Simulation summary

CdZn3SeTe3 (R3m, no. 160), P = 8 GPa by r2SCAN+D4 (remark: without LO-TO splitting) → ω_max(Γ) 258 cm⁻¹
H4NI phase III by HSE06+D3 (remark: without LO-TO splitting) → ω_max(Γ) 3295 cm⁻¹
AlTe (Fm-3m), +1.5% uniaxial strain along [001] by HSE06 (remark: without LO-TO splitting) → ω_max(Γ) 148 cm⁻¹
Sn3Si5 (R3m) by PBEsol (remark: without LO-TO splitting) → ω_max(Γ) 447 cm⁻¹
Cu2SnSiP4 (I-4, no. 82) by MACE-MPA-0 (machine-learned potential) (remark: without LO-TO splitting) → ω_max(Γ) 363 cm⁻¹
Mo2RhAg (Pmmm, no. 47) by HSE06 (remark: without LO-TO splitting) → ω_max(Γ) 237 cm⁻¹
V2AgPd5 (I4/mmm), on the lattice of V2NiPd5 by r2SCAN (remark: without LO-TO splitting) → ω_max(Γ) 273 cm⁻¹
NiCu2Al (I4/mmm, no. 139) by HSE06 (remark: without LO-TO splitting) → ω_max(Γ) 287 cm⁻¹
PbSe (I4/mmm, no. 139), P = 2 GPa by optB88-vdW (remark: without LO-TO splitting) → ω_max(Γ) 155 cm⁻¹
Ag3ScIn2Te6 (C2) by PBEsol (remark: without LO-TO splitting) → ω_max(Γ) 233 cm⁻¹
Ca2RhCuGa (Imm2, no. 44), P = 2 GPa by r2SCAN (remark: without LO-TO splitting) → ω_max(Γ) 239 cm⁻¹
LaCuSi3 (I4mm, no. 107) by PET-MAD-S 1.6 (machine-learned potential) (remark: without LO-TO splitting) → ω_max(Γ) 344 cm⁻¹
RbBaSrO6Cl (R3m, no. 160) by PBEsol (remark: without LO-TO splitting) → ω_max(Γ) 671 cm⁻¹
Ca3MgO4 (Cmmm) by r2SCAN (remark: without LO-TO splitting) → ω_max(Γ) 536 cm⁻¹
ScIr2CuB2 (Cmmm, no. 65) by HSE06 (remark: without LO-TO splitting) → ω_max(Γ) 635 cm⁻¹
CaMgSbCl (R-3m, no. 166) by HSE06+D3 (remark: without LO-TO splitting) → ω_max(Γ) 270 cm⁻¹